Calculations on Ru(CH$_{2}$C(CH)CH$_{2}$)/Ru(10$\bar{1}$5) with rev-vdW-DF2 yield a nearest-neighbor distance from adsorbate Ru to surface Ru of 2.46 Å, a nearest-neighbour C_ads–Ru_surf distance of 2.14 Å, a Ru–C bond distance in the adsorbate of 2.04 Å and a longest carbon-carbon bond length in the adsorbate of 1.46 Å.